First-principles data

Sb16Se3 (space group R-3m), (10-119) face, outermost layer Sb16Se3, subsurface Sb16Se3; r²SCAN+rVV10; surface energy per unit area: 0.48 J/m²
AlCuSSe (space group I2_12_12_1), (011) face, outermost layer Se, subsurface Al, from the bulk band edges; HSE06; E_vac − E_VBM: 6.09 eV
RuY2Zn4 (space group P4/nmm), (110) face, outermost layer half a plane of YZn2, subsurface Zn; r2SCAN; displacement of surface yttrium atoms away from the middle of the slab: -0.01 Å
Mg4Rh3Cu (space group I4/mmm), (100) surface, ending in Mg4Rh3Cu over Mg4Rh3Cu; r2SCAN; displacement of surface magnesium atoms away from the middle of the slab: 0.10 Å; displacement of surface rhodium atoms away from the middle of the slab: -0.14 Å; displacement of surface copper atoms away from the middle of the slab: -0.24 Å
In0.1Sc0.9TaO4 (space group P2/c), random solid solution; r2SCAN; average first-neighbour In–O interatomic distance: 2.16 Å; average first-neighbour Sc–O interatomic distance: 2.12 Å
AgCu2S4Sb (space group I-42m), Vac_Sb center; r²SCAN with HSE06 band edges (remark: further charges may be stable); (+/0) CTL above the VBM: 0.67 eV; (+/0) CTL below the CBM: 0.04 eV
B2LaRu3 (space group P6/mmm), (11-21) face, outermost layer half a plane of Ru, subsurface LaRu2B2; r2SCAN; displacement of surface ruthenium atoms away from the middle of the slab: -0.23 Å
ordered CdTe0.75Se0.25 (space group P-43m), F_Te center; r²SCAN+rVV10 with HSE06 band edges; (+/-) CTL above the VBM: 1.19 eV; (+/-) CTL below the CBM: 0.25 eV
CuLuS3Sr (space group Cmcm), Lu_Sr center, in the growth environment that most promotes this defect; r²SCAN with HSE06 band edges; E_f(q = +1, EF = E_VBM): -0.20 eV; E_f(q = 0, EF = E_VBM): 2.03 eV
BaLaAuSeS2 (space group Cmcm), Mg on La's site; r²SCAN+rVV10 with HSE06 band edges; number of unpaired electrons in the +1 charge state: 0.00; number of unpaired electrons in the 0 charge state: 1; number of unpaired electrons in the -1 charge state: 0.00
GeO6Se2 (space group Pa-3), Al_Ge center; r²SCAN with HSE06 band edges; (0/-) CTL above the VBM: 1.30 eV; (0/-) CTL below the CBM: 3.79 eV
Ag2S2Se2SiSr (space group C2), (10-1) face, outermost layer Se, subsurface S; r2SCAN; displacement of surface selenium atoms away from the middle of the slab: 0.11 Å